CaLa3Fe4O12 (space group Pm), neutral O vacancy (site 7 of 8), 40-atom cell, from the pure elements; PBEsol (remark: doubtful); formation energy 3.6 eV
W4Re3MoSn4 (space group Amm2); SevenNet-l3i5 (machine-learned potential); bulk modulus 154 GPa
SrCu$_{2}$O$_{3}$ (space group Cmmm), Co-for-Cu substitution (Co$_\text{Cu}$), 25% Co-doped; PBEsol; density of states within about 0.4 eV of the Fermi level 0.527 states/eV per atom; spin polarisation near the Fermi level -53.27 %; net spin moment of the cell 1.995 μB; largest spin moment on one atom 1.453 μB
Y$_{3}$PtPd$_{2}$In$_{3}$ (space group P$\bar{6}$2m), (10$\bar{1}$0) surface plane, slab thickness = 13.1 Å; r2SCAN; mean distance to the nearest neighbour 2.833 Å; distance between the film's outermost nuclei 11.50 Å; shortest distance between two atoms 2.777 Å
Cs$_{2}$Tl$_{3}$Cl$_{5}$ (space group C2/m), (100) surface plane, slab thickness = 20.0 Å; PBEsol; surface energy 0.2 J/m2
LaRuSn (space group C2/m), (001) surface, 14.9 Å film; PBEsol; work function 2.9 eV
Ru$_{3}$PtGa$_{4}$ (space group R$\bar{3}$m), Cd-for-Ga substitution (Cd$_\text{Ga}$) (14-fold site), on 1 of 16 sublattice sites; r2SCAN+SOC; density of states within about 0.4 eV of the Fermi level 0.394 states/eV per atom
Ti$_{3}$TaN (space group Pm$\bar{3}$m), S-for-N substitution (S$_\text{N}$), on 1 of 8 sublattice sites; LDA; density of states within about 0.4 eV of the Fermi level 0.705 states/eV per atom
La3IrPt (space group C2/m), (100) surface, 14.2 Å film; HSE06; theoretical band gap 0.0 eV
Y$_{2}$ZnAl (space group Fm$\bar{3}$m), (110) surface plane, slab thickness = 7.5 Å; r2SCAN (remark: doubtful); density of states within about 0.2 eV of the Fermi level 0.671 states/eV per atom
NaH4O2I (space group P-1), Se substituting for I, 1 in 6; PBEsol+D3; substitution energy 2.6 eV
Ag$_{3}$Te$_{2}$ (space group P$\bar{4}$2$_{1}$m), (001) surface plane, slab thickness = 10.2 Å; BEEF-vdW; work function 5.2 eV
Ba2Rh5Ge4 (space group Fmmm), neutral Rh vacancy (site 1 of 3), 33-atom cell; HSE06; density of states within about 0.4 eV of the Fermi level 0.333 states/eV per atom
24R-silicon carbide (space group R3m), Pd-for-Si substitution (Pd$_\text{Si}$) (site 6 of 8), 12.5% Pd-doped; mBJ (remark: doubtful: the moment doesn't fit the electron count, so bands are partly filled on this k-mesh); net spin moment of the cell 0.520 μB; largest spin moment on one atom 0.185 μB
ScAg2InO4 (space group P-3m1), (10-10) surface, 14.0 Å film; PBEsol; surface energy 0.7 J/m2
Zr3V2C5 (space group C2/m), neutral Zr-on-V antisite, 30-atom cell; HISS; density of states within about 0.4 eV of the Fermi level 0.242 states/eV per atom